Computed values

When Sr5Ga3 (I4/mcm) is calculated with r²SCAN, the spin polarisation of the current, negative for the minority spin is 26 %, the lowest plasma frequency of any direction is 1.39 eV, the highest plasma frequency of any direction is 1.82 eV, the resistivity times mean free path is 47.6 10⁻¹⁶ Ω m², the resistivity times mean free path, along the best axis is 42.8 10⁻¹⁶ Ω m² and the resistivity times mean free path, along the worst axis is 61.5 10⁻¹⁶ Ω m². When the (100) surface of KPbBP2O8 (Cc) is calculated with r²SCAN, the surface energy is 0.52 J/m². When La4SnTe3 (I4/mmm) is calculated with r2SCAN+rVV10, the ratio of the second-greatest to the greatest of the three principal plasma energies is 1, the share of sunlight that a flat surface absorbs is 62 %, the plasmonic quality −ε1/ε2 at 800 nm is 0.00, the reflectance at 800 nm is 33 % and the contrast of the reflectance between polarisations at 800 nm is 3 points. When Sr2LaSbO6 (P21/c) is calculated with Boltzmann equation in r2SCAN, the share of the lattice thermal conductivity that is tunnelling between modes at 300 K by the Boltzmann equation in r2SCAN is 17.88 %, the ratio of the lattice thermal conductivity in r2SCAN at 300 K in the best direction to that in the worst is 1.19, the lattice thermal conductivity in r2SCAN at 300 K in the worst direction is 2.13 W/(m K), the mean width of the phonons, as a share of their frequency, in r2SCAN at 300 K is 3.3 % and the mean lattice thermal conductivity at 300 K by the Boltzmann equation in r2SCAN is 2.29 W/(m K).